PBEsol on r2SCAN geometries run on added Ga atom in a-Si3N4, charge +3, Fermi level at mid-gap, mean over cells' lowest sites (remark: not checked against measurements; a learned potential made the glass; the guest binds to a flaw of the glass in some cells) finished: incorporation energy with respect to bulk Ga = 2.60 eV, formation energy with μ_Ga set to the energy of an isolated Ga atom = -0.46 eV
r2SCAN+rVV10 run on amorphous Si36O75H6 cell representing SiO2 with one OH per six silicon atoms, one HCl molecule, at one cell's lowest site, centred 3.33 Å from the nearest atom of the undisturbed glass, closest contact H to O 2.00 Å (remark: not checked against measurements; the glass is a bond-switching model) finished: incorporation energy E_inc (free-gas reference, negative means bound) = -0.55 eV, change in zero-point energy on dissolution = 0.05 eV
r2SCAN+rVV10 on r2SCAN geometries run on an extra Al atom in amorphous Al2O3, charge +1, Fermi level at mid-gap, mean over cells' lowest sites (remark: not checked against measurements; a learned potential made the glass) finished: incorporation energy with respect to bulk Al = -0.37 eV, formation energy with μ_Al set to the energy of an isolated Al atom = -4.11 eV
RPBE on r2SCAN geometries run on Ti2AlC [P63/mmc, #194], substitutional Co on the Ti site (remark: not checked against measurements) finished: solution energy of Co relative to bulk Co and bulk Ti = 2.17 eV
DFT (r2SCAN) run on added Zn atom in a-CaMgSi2O6, charge 0, mean over cells' lowest sites (remark: not checked against measurements; a learned potential made the glass) finished: incorporation energy with respect to bulk Zn = 1.88 eV, formation energy with μ_Zn set to the energy of an isolated Zn atom = 0.40 eV
DFT (r2SCAN) run on Mo2C [Pbcn], Cu on C's site (remark: not checked against measurements) finished: solution energy of Cu relative to bulk Cu and diamond = 4.53 eV
r2SCAN+rVV10 on rescaled r2SCAN geometries run on NiAl [Pm-3m, #221], B interstitial, most stable site, B next to 2 Ni and 4 Al, B taken from α-rhombohedral B (remark: not checked against measurements) finished: solution energy E_sol excluding zero-point energy = 2.97 eV
DFT (r2SCAN) run on added Ag atom in a-Ta4N5, relaxed from the largest voids, mean over sites (remark: not checked against measurements; a learned potential made the glass; the glass settled further at some sites) finished: incorporation energy with respect to bulk Ag = 1.29 eV
r2SCAN+rVV10 on rescaled r2SCAN geometries run on Ir [Fm-3m, #225], P interstitial, most stable site, P next to 6 Ir, P taken from P2 gas (remark: not checked against measurements; the small cell strains the interstitial, raising its energy) finished: solution energy E_sol excluding zero-point energy = 2.27 eV, solution energy with zero-point vibrational energy (ZPVE) evaluated at the r2SCAN level = 2.34 eV
r2SCAN+rVV10 run on amorphous C96H54 (a-C:H, [H] = 36 at.%), one Kr atom, at one cell's lowest site, centred 2.65 Å from the nearest atom of the undisturbed glass, closest contact Kr to H 2.71 Å (remark: not checked against measurements; the glass is a bond-switching model) finished: incorporation energy E_inc (free-gas reference, negative means bound) = -0.30 eV, change in zero-point energy on dissolution = 0.01 eV
DFT (r2SCAN) run on an extra Cd atom in hydrogenated amorphous silicon nitride (SiN:H) with 20% H, charge 0, mean over cells' lowest sites (remark: not checked against measurements; the glass is a bond-switching model; the glass settled further in some cells) finished: incorporation energy with respect to bulk Cd = 1.25 eV, formation energy with μ_Cd set to the energy of an isolated Cd atom = 0.18 eV
PBEsol on rescaled r2SCAN geometries run on IrO2 [P42/mnm], H trapped at a vacancy of O, H next to 3 Ir and 1 O, including the vacancy's formation, H taken from H2 gas, removed O referred to the pure element (remark: not checked against measurements) finished: solution energy E_sol excluding zero-point energy = 2.80 eV, solution energy with zero-point vibrational energy (ZPVE) evaluated at the r2SCAN level = 2.84 eV
PBE0-D3(BJ) on r2SCAN+rVV10 geometries run on organosilicate glass (SiCOH) with one methyl group to three Si (modelled as Si30C10O55H30), one H2 molecule, at one cell's lowest site, centred 2.77 Å from the nearest atom of the undisturbed glass, closest contact H to H 2.82 Å (remark: not checked against measurements; the glass is a bond-switching model) finished: incorporation energy E_inc (free-gas reference, negative means bound) = -0.14 eV
DD-PBE0 on r2SCAN geometries run on added Be atom in a-Si3N4, charge +1, Fermi level at mid-gap, mean over cells' lowest sites (remark: not checked against measurements; a learned potential made the glass; the guest binds to a flaw of the glass in some cells; charge or spin leaves the guest in some cells) finished: formation energy with μ_Be set to the energy of an isolated Be atom = -4.12 eV
DD-PBE0 on r2SCAN geometries run on added Mo atom in a-Al2O3, charge +1, Fermi level at mid-gap, mean over cells' lowest sites (remark: not checked against measurements; a learned potential made the glass; the glass settled further in some cells) finished: formation energy with μ_Mo set to the energy of an isolated Mo atom = -1.93 eV
optB86b-vdW on r2SCAN geometries run on MoP [P-6m2, #187], substitutional Ru on the P site (remark: not checked against measurements) finished: solution energy of Ru relative to bulk Ru and bulk P = 4.46 eV
PBEsol on r2SCAN geometries run on Ti3SiC2 [P63/mmc, #194], Ru interstitial (remark: not checked against measurements) finished: E_sol(Ru) vs. bulk Ru = 0.85 eV
r2SCAN on r2SCAN+rVV10 geometries run on Si2N2O (amorphous), one He atom, at one cell's lowest site, centred 2.58 Å from the nearest atom of the undisturbed glass, closest contact He to O 2.60 Å (remark: not checked against measurements; a learned potential made the glass) finished: incorporation energy E_inc (free-gas reference, negative means bound) = 0.08 eV
r2SCAN on r2SCAN+rVV10 geometries run on regular-density glassy SiO2 (structure created by bond switching), one triplet O2 molecule, at one cell's lowest site, centred 3.02 Å from the nearest atom of the undisturbed glass, closest contact O to O 3.02 Å (remark: not checked against measurements; the glass is a bond-switching model; the search can miss sites where the gas takes an electron or reacts) finished: incorporation energy E_inc (free-gas reference, negative means bound) = -0.09 eV
HSE06 on r2SCAN geometries run on added In atom in a-Si2N2O, charge +3, Fermi level at mid-gap, mean over cells' lowest sites (remark: not checked against measurements; a learned potential made the glass; the guest binds to a flaw of the glass in some cells) finished: formation energy with μ_In set to the energy of an isolated In atom = 2.89 eV
DFT (r2SCAN) run on Mo [Im-3m], interstitial He, most stable site, He next to 4 Mo, He taken from He gas (remark: not checked against measurements) finished: solution energy E_sol excluding zero-point energy = 5.38 eV, solution energy E_sol including zero-point energy = 5.47 eV
PBEsol on r2SCAN geometries run on TiC [Fm-3m, #225], substitutional Si on the C site, rich limits set by the pure elements or spontaneous vacancies, ignoring other compounds (remark: not checked against measurements) finished: Si impurity formation energy in the Ti-rich limit, referenced to bulk Si = 2.45 eV, Si impurity formation energy in the C-rich limit, referenced to bulk Si = 3.12 eV
PBE0-D3(BJ) on r2SCAN+rVV10 geometries run on hydrogenated amorphous silicon carbide (a-SiC:H, 42 at.% H, Si40C44H60 cell), one NO molecule, at one cell's lowest site, centred 2.18 Å from the nearest atom of the undisturbed glass, closest contact O to H 1.96 Å (remark: not checked against measurements; the glass is a bond-switching model; the search can miss sites where the gas takes an electron or reacts) finished: incorporation energy E_inc (free-gas reference, negative means bound) = 0.12 eV
DFT (r2SCAN) run on WN [Pm-3m, #221], substitutional Al on the N site (remark: not checked against measurements) finished: Al impurity formation energy, referenced to bulk Al and N2 = 1.15 eV
DFT (r2SCAN) run on RuAl [Pm-3m, #221], substitutional Ni on the Ru site (remark: not checked against measurements) finished: solution energy of Ni relative to bulk Ni and bulk Ru = -0.27 eV
RPBE on r2SCAN geometries run on NiSi [Pnma, #62], substitutional Ru on the Si site, rich limits set by the pure elements or spontaneous vacancies, ignoring other compounds (remark: not checked against measurements) finished: Ru impurity formation energy in the Ni-rich limit, referenced to bulk Ru = 1.38 eV, Ru impurity formation energy in the Si-rich limit, referenced to bulk Ru = 2.31 eV
PBEsol on r2SCAN geometries run on CoSi2 [Fm-3m, #225], substitutional Pt on the Si site, rich limits set by the pure elements or spontaneous vacancies, ignoring other compounds (remark: not checked against measurements) finished: Pt impurity formation energy in the Co-rich limit, referenced to bulk Pt = 0.27 eV, Pt impurity formation energy in the Si-rich limit, referenced to bulk Pt = 1.14 eV
RPBE on rescaled r2SCAN geometries run on CoAl [Pm-3m, #221], O at a vacancy trap on the Co sublattice, O next to 1 Co and 4 Al, including the vacancy's formation, O taken from H2O with release of H2, removed Co referred to the pure element (remark: not checked against measurements; run without spin, though r2SCAN would give the crystal moments) finished: solution energy E_sol excluding zero-point energy = 1.82 eV, solution energy with zero-point vibrational energy (ZPVE) evaluated at the r2SCAN level = 1.61 eV
r2SCAN+rVV10 on r2SCAN geometries run on single Na atom inserted into an organosilicate glass network (SiCOH) with a 2:3 ratio of methyl groups to Si atoms, charge +1, Fermi level at mid-gap, mean over cells' lowest sites (remark: not checked against measurements; the glass is a bond-switching model) finished: incorporation energy with respect to bulk Na = -1.53 eV, formation energy with μ_Na set to the energy of an isolated Na atom = -2.66 eV
PBEsol on r2SCAN geometries run on added Al atom in a-TiB2, relaxed from the largest voids, mean over sites (remark: not checked against measurements; a learned potential made the glass; the glass settled further at some sites) finished: incorporation energy with respect to bulk Al = -0.31 eV
DFT (r2SCAN) run on WSi2 [I4/mmm, #139], substitutional Ti on the Si site (remark: not checked against measurements; may not be converged with the cell's size) finished: solution energy of Ti relative to bulk Ti and bulk Si = 0.89 eV
RPBE on rescaled r2SCAN geometries run on RhAl [Pm-3m, #221], F at a vacancy trap on the Al sublattice, F next to 8 Rh and 6 Al, including the vacancy's formation, F taken from HF with release of H2, removed Al referred to the pure element (remark: not checked against measurements) finished: solution energy E_sol excluding zero-point energy = 4.12 eV, solution energy with zero-point vibrational energy (ZPVE) evaluated at the r2SCAN level = 4.04 eV